DFT results

Q: What does r2SCAN give for sulfur incorporated on the tellurium sublattice (site 4 of 6) in CdMgTe2 in P3m1 (1 of 18 replaced)?
A: The cell length a is 4.576 Å, the unit-cell edge length c is 22.41 Å, the doped-site bond distance d_avg, averaged over the 4 nearest neighbours is 2.574 Å and the atomic volume change ΔΩ/Ω0 is -1.881 %.

Q: What does PBEsol give for Ge substituting for Ga in In2GaAlP4 in P1 (under -2% of biaxial strain in the (001) plane (on the ordered crystal's own axes), 1 in 4)?
A: The cell length a is 3.918 Å, the unit cell dimension b is 6.787 Å, the unit-cell edge length c is 7.086 Å, the doped-site bond distance d_avg, averaged over the 4 nearest neighbours is 2.370 Å and the atomic volume change ΔΩ/Ω0 is 0.583 %.

Task: estimate the r2SCAN result for aluminum incorporated on the silicon sublattice in WSiC2 in R3m (1 of 7 replaced).
Answer: cell length a 3.135 Å, unit-cell edge length c 16.57 Å, doped-site bond distance d_avg, averaged over the 4 nearest neighbours 2.032 Å and atomic volume change ΔΩ/Ω0 1.193 %

Task: estimate the PBEsol result for Mg substituting for In in In2Ge2O7 in Fd-3m (1 in 8).
Answer: cell length a 9.749 Å, doped-site bond distance d_avg, averaged over the 2 nearest neighbours 2.049 Å and atomic volume change ΔΩ/Ω0 -0.526 %

Q: What does r2SCAN give for germanium incorporated on the indium sublattice in wurtzite InP (1 of 18 replaced)?
A: The cell length a is 4.172 Å, the unit-cell edge length c is 6.803 Å, the doped-site bond distance d_avg, averaged over the 4 nearest neighbours is 2.426 Å and the atomic volume change ΔΩ/Ω0 is -0.464 %.

Task: estimate the PBEsol result for a film with its surfaces parallel to the (100) planes of MnP (ca. 8 Å thick).
Answer: cell length a 3.074 Å, unit cell dimension b 5.797 Å, average nearest-neighbor distance ⟨dNN⟩ 2.262 Å and separation of the outermost nuclei along the surface normal 7.021 Å

Q: What does r2SCAN give for TaZrHfN3 in I4mm?
A: The cell length a is 3.180 Å, the unit-cell edge length c is 13.58 Å, the ρ_calc is 11.92 g/cc, the average nearest-neighbor distance ⟨dNN⟩ is 2.210 Å and the mean bond length at the Ta site for 6-fold coordination is 2.265 Å.

Task: estimate the PBE result for AlGa3As4 in Pm.
Answer: cell length a 6.685 Å, unit cell dimension b 4.066 Å, unit-cell edge length c 7.028 Å and ∠(a, c) of the conventional cell 90.02 deg

Task: estimate the LDA result for Mg3Zn5O8 in Pm.
Answer: cell length a 5.556 Å, unit cell dimension b 3.216 Å, unit-cell edge length c 10.20 Å and ∠(a, c) of the conventional cell 90.00 deg

Q: What does r2SCAN give for germanium incorporated on the antimony sublattice in Na3SbO4 in P-43n (1 of 4 replaced)?
A: The cell length a is 6.165 Å, the doped-site bond distance d_avg, averaged over the 4 nearest neighbours is 1.769 Å and the atomic volume change ΔΩ/Ω0 is -1.475 %.

Q: What does PBE+D3(BJ) give for phosphorus incorporated on the sulfur sublattice (next to 3 Mo) in MoVS2Se2 in P3m1 (1 of 8 replaced)?
A: The cell length a is 3.226 Å, the unit-cell edge length c is 11.95 Å, the doped-site bond distance d_avg, averaged over the 3 nearest neighbours is 2.408 Å and the atomic volume change ΔΩ/Ω0 is -0.806 %.

Q: What does r2SCAN+rVV10 give for tin incorporated on the bismuth sublattice (next to 2 S and 4 Te) in Bi4Sb2STe8 in P-1 (1 of 8 replaced)?
A: The cell length a is 4.300 Å, the unit cell dimension b is 10.65 Å, the unit-cell edge length c is 11.32 Å, the doped-site bond distance d_avg, averaged over the 6 nearest neighbours is 3.056 Å and the atomic volume change ΔΩ/Ω0 is -1.117 %.

Q: What does PBEsol give for tin incorporated on the antimony sublattice in a sheet of AlSb (1 of 18 replaced)?
A: The cell length a is 3.370 Å, the separation of the outermost nuclei along the surface normal is 6.505 Å, the doped-site bond distance d_avg, averaged over the 3 nearest neighbours is 2.984 Å and the relative variation of the area per atom is -2.600 %.

Q: What does PBEsol give for SrNaP in P-62m?
A: The cell length a is 7.600 Å, the unit-cell edge length c is 4.445 Å, the ρ_calc is 3.172 g/cc, the average nearest-neighbor distance ⟨dNN⟩ is 2.987 Å and the mean bond length at the Sr site for 11-fold coordination is 3.353 Å.

Task: estimate the r2SCAN result for magnesium incorporated on the tin sublattice in Si2GeSn in R3m (1 of 7 replaced).
Answer: cell length a 4.048 Å, unit-cell edge length c 20.36 Å, doped-site bond distance d_avg, averaged over the 4 nearest neighbours 2.549 Å and atomic volume change ΔΩ/Ω0 -0.521 %

Q: What does PBE give for Ti2ZrN3 in Immm?
A: The cell length a is 3.091 Å, the unit cell dimension b is 4.395 Å, the unit-cell edge length c is 9.282 Å, the ρ_calc is 6.032 g/cc, the average nearest-neighbor distance ⟨dNN⟩ is 2.142 Å and the shortest interatomic distance is 2.114 Å.